Calculated properties

When the 2D heterostructure PtSeTe/PdSe2 is calculated with HSE06 with r2SCAN's spin-orbit shift, the computed lower sheet's gap is 2.252 eV and the computed upper sheet's gap is 1.131 eV.
When HfSe3 on WTeSe is calculated with HSE06 with r2SCAN's spin-orbit shift, the computed lower sheet's gap is 1.493 eV and the computed upper sheet's gap is 1.053 eV.
When PtTe2 on MoTe2 is calculated with HSE06 with r2SCAN's spin-orbit shift, the computed lower sheet's gap is 1.367 eV and the computed upper sheet's gap is 0.646 eV.
We ran HSE06 with r2SCAN's spin-orbit shift on the 2D heterostructure PtSTe/MoxW1−xS2 (x = 0.5) and found that its computed lower sheet's gap is 2.051 eV and its computed upper sheet's gap is 1.230 eV.
When the 2D heterostructure PtSeS/MoxW1−xTe2 (x = 0.25) is calculated with HSE06 with r2SCAN's spin-orbit shift, the computed lower sheet's gap is 1.223 eV and the computed upper sheet's gap is 2.111 eV.
We ran HSE06 with r2SCAN's spin-orbit shift on the 2D heterostructure Cu2WS4/GaGeTe and found that its computed lower sheet's gap is 1.585 eV and its computed upper sheet's gap is 2.485 eV.
When the 2D heterostructure HfSSe/MoTe2 is calculated with HSE06 with r2SCAN's spin-orbit shift, the computed lower sheet's gap is 1.367 eV and the computed upper sheet's gap is 1.411 eV.
When the 2D heterostructure PtTeSe/GaGeTe is calculated with HSE06 with r2SCAN's spin-orbit shift, the computed lower sheet's gap is 1.585 eV and the computed upper sheet's gap is 1.131 eV.